Calculated properties

Task: estimate the sX-LDA result for a (010)-oriented surface of Mg5SSe4 (Immm, no. 71) (slab thickness = 10.8 Å).
Answer: ionization energy 5.8 eV

Task: estimate the r2SCAN+SOC result for a (100)-oriented surface of BaMgS2 (Pnma, no. 62) (slab thickness = 3.6 Å).
Answer: ionization energy 4.9 eV

Q: What does DFT (r2SCAN) give for a (110)-oriented surface of CuBO2 (I-42d, no. 122) (slab thickness = 9.1 Å)?
A: The ionization energy is 5.0 eV.

Q: What does DFT (LDA) give for a (100)-oriented surface of Mg2Zn3SSe4 (Imm2, no. 44) (slab thickness = 8.0 Å)?
A: The ionization energy is 6.1 eV.

Task: estimate the hybrid DFT (HSE06) result for the (100) surface of Fr2AgAuCl6 (I4/mmm) (3.6 Å film).
Answer: ionization energy 7.0 eV

Task: estimate the DFT (r2SCAN) result for a (010)-oriented surface of Sr6SeTe5 (C2/m, no. 12) (slab thickness = 13.9 Å).
Answer: ionization energy 4.4 eV

Task: estimate the r2SCAN+SOC result for a (001)-oriented surface of IrInO4 (P21/c, no. 14) (slab thickness = 7.8 Å).
Answer: ionization energy 5.9 eV

Q: What does DFT (PBEsol) give for a film with its surfaces parallel to the (110) planes of Mg2Sc2MnS6 (thickness: approx. 10 Å, indexing: ordered cell, substitution: Se for outermost S)?
A: The ionization energy is 4.9 eV.

Task: estimate the DFT (PBEsol) result for a (110)-oriented surface of NaSrAs (F-43m, no. 216) (slab thickness = 12.6 Å).
Answer: ionization energy 3.6 eV

Task: estimate the hybrid DFT (HSE06) result for the (11-20) surface of Ga4NP2Sb (P3m1) (9.5 Å film).
Answer: ionization energy 4.9 eV

Task: estimate the hybrid DFT (HSE06) result for a (11-20)-oriented surface of CsInVCl6 (P312, no. 149) (slab thickness = 6.5 Å) (remark: not the ground state).
Answer: ionization energy 6.0 eV

Q: What does DFT (PBEsol) give for a (10-10)-oriented surface of PbCdSe2 (P63mc, no. 186) (slab thickness = 11.0 Å)?
A: The ionization energy is 5.3 eV.